Simulation summary

Task: estimate the RPBE + Boltzmann transport result for LiPdIn₂ in Fm3̄m, cubic (remark: the same calculation in r2SCAN missed its lab check).
Answer: electron mean free path at 295 K, as ρλ over the phonon-limited resistivity 11.2 nm and current-weighted electron mean free path at 295 K 11.9 nm

Q: What does r²SCAN with spin–orbit coupling + Boltzmann transport give for CuAu-type MgIn (remark: the same calculation in r2SCAN missed its lab check)?
A: The electron mean free path at 295 K, as ρλ over the phonon-limited resistivity (along a) is 14.9 nm, the electron mean free path at 295 K, as ρλ over the phonon-limited resistivity (along c) is 13.9 nm, the current-weighted electron mean free path at 295 K (along a) is 15.8 nm and the current-weighted electron mean free path at 295 K (along c) is 14.7 nm.